First-principles data

## ordered Hf$_{0.5}$Zr$_{0.5}$O$_2$ (space group Pc, No. 7), Si–C complex (SiHf–CO), polar orthorhombic phase, Hf and Zr in alternate (001) planes, charge +1, spin 1/2, on the O site with 2 Hf and 1 Zr at a mean 2.11 Å, about C1 symmetry, nucleus: O with 2 Zr at 2.02 to 2.16 Å and 1 Hf at 2.08 Å, 2.78 Å from the atom with the most spin
HSE06 results
integrated p spin density inside the atomic PAW sphere: 0.017 electrons

## quartz-type GeO$_2$, F–Al complex (FO–AlGe), charge -1, spin 1/2, about C1 symmetry, nucleus: O with 2 Ge at 1.73 to 1.79 Å, 1.79 Å from the atom with the most spin, the higher in isotropic coupling's size of 2 such
HSE06 results
remark: this charge is never the stable one
integrated p spin density inside the atomic PAW sphere: 0.108 electrons

## low quartz (SiO$_2$), Cu–Mg complex (Cu$_\text{i}$–Mg$_\text{Si}$), charge +2, spin 3/2, about C1 symmetry, nucleus: O with 1 Si at 1.68 Å and 1 Mg at 1.93 Å, 3.18 Å from the atom with the most spin
HSE06 results
integrated p spin density inside the atomic PAW sphere: 0.672 electrons

## monoclinic Ga$_2$O$_3$, Li–Hf complex (LiGa–HfGa), charge +1, spin 1, on the Ga site with 4 O at a mean 1.84 Å and the Ga site with 6 O at a mean 2.00 Å, about C1 symmetry, nucleus: O with 2 Ga at 1.89 to 2.01 Å and 1 Li at 1.93 Å, 2.99 Å from the atom with the most spin
HSE06 results
integrated p spin density inside the atomic PAW sphere: 0.678 electrons

## monoclinic ZrO$_2$, F–N complex (F$_\text{i}$–N$_\text{O}$), charge -1, spin 1/2, on the O site with 3 Zr at a mean 2.09 Å, about C1 symmetry, nucleus: N with 3 Zr at 2.12 to 2.18 Å and 1 F at 2.16 Å, part of the defect and with the most spin
HSE06 results
remark: this charge is never the stable one
integrated p spin density inside the atomic PAW sphere: 0.529 electrons

## monoclinic HfO$_2$ (space group P2$_1$/c, No. 14), vacancy–Ca complex (VO–CaHf), charge +1, spin 1/2, on the O site with 3 Hf at a mean 2.08 Å, about C1 symmetry, nucleus: O with 2 Hf at 2.12 to 2.23 Å and 1 Ca at 2.26 Å, with the most spin
HSE06 results
remark: this charge is never the stable one
integrated p spin density inside the atomic PAW sphere: 0.661 electrons

## h-BN, antisite B on the N sublattice (BN), at the measured lattice, charge -1, spin 1/2, about C3v symmetry, nucleus: N with 3 B at 1.44 to 1.45 Å, 3.27 Å from the atom with the most spin, mean of 3 alike
HSE06 results
integrated p spin density inside the atomic PAW sphere: 0.010 electrons

## corundum (Al$_2$O$_3$), Y–Mg complex (YAl–MgAl), charge +2, spin 3/2, about C1 symmetry, nucleus: O with 3 Al at 1.90 to 1.95 Å, 1 O at 2.18 Å and 1 Mg at 2.41 Å, 2.79 Å from the atom with the most spin
HSE06 results
integrated p spin density inside the atomic PAW sphere: 0.529 electrons

## AlN, Ge–Be complex (GeAl–BeAl), charge +1, spin 1/2, about C1 symmetry, nucleus: N with 4 Al at 1.89 to 1.90 Å, 2.89 Å from the atom with the most spin
HSE06 results
integrated p spin density inside the atomic PAW sphere: 0.033 electrons

## rutile SnO$_2$, In–In complex (InSn–InSn), charge 0, spin 1, about Cs symmetry, nucleus: O with 2 Sn at 2.16 to 2.18 Å and 1 In at 2.30 Å, 3.33 Å from the atom with the most spin
HSE06 results
integrated p spin density inside the atomic PAW sphere: 0.712 electrons

## wurtzite GaN (space group P63mc), Cd on Ga's site next to interstitial Ga, charge +1, spin 1/2, about Cs symmetry, nucleus: N with 3 Ga at 1.90 to 1.92 Å and 1 Cd at 2.21 Å, 2.73 Å from the atom with the most spin, mean of 2 alike
HSE06 results
remark: this charge is never the stable one
integrated p spin density inside the atomic PAW sphere: 0.069 electrons

## tetragonal SrTiO3 (space group I4/mcm), Tc on Ti's site, charge +2, spin 1/2, about C1 symmetry, nucleus: O with 1 Tc at 1.82 Å, 1 Ti at 2.21 Å and 2 Sr at 2.73 Å, 1.82 Å from the atom with the most spin
HSE06 results
remark: some of the distortion may be the host's own
integrated p spin density inside the atomic PAW sphere: -0.030 electrons

## zircon-type ZrSiO$_4$, substitutional N impurity at the O site (NO), charge +2, spin 1/2, about C1 symmetry, nucleus: O with 1 Si at 1.60 Å and 2 Zr at 2.16 to 2.32 Å, 2.8 Å from the atom with the most spin
HSE06 results
remark: a lower, rearranged state exists
integrated p spin density inside the atomic PAW sphere: 0.022 electrons